Calculated properties

Task: estimate the HSE06 result for ScAgGa in Amm2, #38.
Answer: mean atomic volume 19 Å3/atom

Q: What does SevenNet-l3i5+D3(BJ) (machine-learned potential) give for LiSrP in P6$_{3}$/mmc, #194?
A: The mean atomic volume is 21 Å3/atom.

Q: What does PBEsol give for Ca$_{2}$Rh$_{3}$Ni$_{2}$B$_{4}$ in Fmmm, #69?
A: The mean atomic volume is 13 Å3/atom.

Q: What does SevenNet-0 (machine-learned potential) give for BaHfSb$_{2}$O$_{8}$ in P$\bar{3}$m1, #164?
A: The mean atomic volume is 19 Å3/atom.